Computed values

compound, space group, theory, result
ScAl3, I4/mmm, r2SCAN, ε2 at 0.5 eV excluding the intraband (Drude) term 62; ε2 at 0.75 eV excluding the intraband (Drude) term 40; ε2 at 1 eV excluding the intraband (Drude) term 29; ε2 at 1.25 eV excluding the intraband (Drude) term 24; ε2 at 1.5 eV excluding the intraband (Drude) term 23; ε2 at 2 eV excluding the intraband (Drude) term 31
tetragonal Ni₅CrAs, P4/mmm, r2SCAN, ε2 at 3 eV excluding the intraband (Drude) term 14; ε2 at 5 eV excluding the intraband (Drude) term 7.4